Simulation summary

| compound | system | functional | remark | result |
|---|---|---|---|---|
| MoO$_{2}$Cl$_{2}$ on freestanding 1L-WSe$_{2}$ | molecular adsorption, coverage 0.66 nm⁻² | r2SCAN+rVV10 | - | net Bader charge on the adsorbate -0.04 e; vacuum level shift on adsorption 0.15 eV |
| O$_{2}$(ad) on a Ru(0001) slab preloaded with 1.3 C5H4Et groups per nm² | slab cell with a surface area of 1.59 nm² | rev-vdW-DF2 | an adsorbed state may be short-lived; only a state on top of the layer, and a chemisorbed one may have been missed | net Bader charge on the adsorbate -0.19 e; work function change on adsorption 0.38 eV; highest harmonic wavenumber of the adsorbate 1363 cm-1 |
| NO$_{2}$ adsorbed on α-cristobalite SiO$_{2}$(101) with 4.9 × 10¹⁴ single silanols per cm² | molecular adsorption, coverage 0.61 nm⁻² | r2SCAN+rVV10 | - | net Bader charge on the adsorbate 0.00 e; vacuum level shift on adsorption -0.07 eV; magnitude of the adsorbate's Hirshfeld spin moment 0.98 μB |
| AlH3(NMe3) adsorbed on bare Rh(111) | coverage 1.01 per nm², intact | r2SCAN+rVV10 | partly dissociated, with a bond stretched by over 18% | net Bader charge on the adsorbate 1.24 e; work function change on adsorption -2.54 eV |
| SiH(NMe2)3 adsorbed on β-Si3N4(0001) with 6.0 F and 6.0 NH per nm² | molecular adsorption, coverage 0.67 nm⁻² | r2SCAN+rVV10 | - | net Bader charge on the adsorbate 0.06 e; vacuum level shift on adsorption -0.22 eV |
| SiHF/W(110) | - | rev-vdW-DF2 | - | net Bader charge on the adsorbate -0.46 e; work function change on adsorption (one adsorbate per 1.14 nm²) 0.21 eV; highest harmonic wavenumber of the adsorbate 1607 cm-1 |
| HfI4 adsorbed on bare Co(0001) | coverage 1.19 per nm², intact | r2SCAN+rVV10 | - | net Bader charge on the adsorbate -0.22 e; work function change on adsorption -1.01 eV; magnitude of the adsorbate's Hirshfeld spin moment 0.37 μB |
| CHCHC adsorbate on (021)-oriented C49 TiSi$_{2}$ terminated by its Si plane (lattice constants a < c < b) | - | rev-vdW-DF2 | - | net Bader charge on the adsorbate -2.11 e; work function change on adsorption (one adsorbate per 1.36 nm²) -0.20 eV; highest harmonic wavenumber of the adsorbate 3012 cm-1 |